CuYBaTe₃ (No. 63) by r2SCAN -> optical dielectric constant 8.11
2H-tungsten sulfoselenide by r2SCAN -> optical dielectric constant 10.61, lowest zone-centre optical mode frequency 16 cm⁻¹, highest zone-centre vibrational frequency including the LO shift 419 cm⁻¹, Pekar factor 1/ε_∞ − 1/ε_0 0.0008